Calculated properties

| Formula | Symmetry | Case | Functional | Remark | Result |
|---|---|---|---|---|---|
| InGaAlAs3 | P3m1 | Zn substituting for Al (site 2 of 2), 25% Zn | r2SCAN | - | calculated gap between filled and empty levels 0.000 eV |
| Sn$_3$GeSi$_2$N$_8$ | Pm | Vac$_{Si}^{0}$ (site 2 of 2), calculated in a cell of 28 atoms | HSE06 | - | calculated gap between filled and empty levels 0.148 eV; net spin moment of the cell 4 μB; largest spin moment on one atom 0.652 μB |
| ordered In$_{0.8}$Al$_{0.2}$As | Cm | Vac$_{In}^{0}$ (site 1 of 4), calculated in a cell of 30 atoms | SCAN | doubtful: the moment doesn't fit the electron count, so bands are partly filled on this k-mesh | calculated gap between filled and empty levels 0.000 eV |
| MgGeTi₂O₆ | R3 | - | LDA | - | calculated gap between filled and empty levels 1.567 eV |